DFT results

trigonal Ag₃Sn₆As (P3̄m1) | r²SCAN | crystal density: 7.29 g cm⁻³ | E_compound − E_competing phases: 146 meV per atom | cohesive energy per atom: 2.97 eV atom⁻¹ | DOS(E_F): 0.25 per eV per atom
Ti3Ni8Zn5 (Pm-3m) | r²SCAN | crystal density: 8.05 g cm⁻³ | cohesive energy per atom: 4.02 eV atom⁻¹ | DOS(E_F): 0.737 per eV per atom
V9InSn2 (Cmcm) | r²SCAN | crystal density: 7.23 g cm⁻³ | E_compound − E_competing phases: 37 meV per atom | cohesive energy per atom: 4.32 eV atom⁻¹ | DOS(E_F): 0.80 per eV per atom
orthorhombic Cs₂NaInBi₂ (Ibam) | r²SCAN | crystal density: 5.42 g cm⁻³ | E_compound − E_competing phases: -49 meV per atom | cohesive energy per atom: 2.14 eV atom⁻¹
Zn2MoO5 (C2/c) | r²SCAN | crystal density: 5.28 g cm⁻³ | E_compound − E_competing phases: 29 meV per atom | cohesive energy per atom: 4.71 eV atom⁻¹
tetragonal Bi₃O₂SeSCl (I4mm) | r²SCAN | crystal density: 7.68 g cm⁻³ | E_compound − E_competing phases: 211 meV per atom | cohesive energy per atom: 3.20 eV atom⁻¹
monoclinic AgAl₃O₅ (P2₁/m) | r²SCAN | crystal density: 4.98 g cm⁻³ | E_compound − E_competing phases: 32 meV per atom | cohesive energy per atom: 5.87 eV atom⁻¹
triclinic CrWF₇ (P1̄) | r²SCAN+U+rVV10 | crystal density: 5.18 g cm⁻³ | E_compound − E_competing phases: 17 meV per atom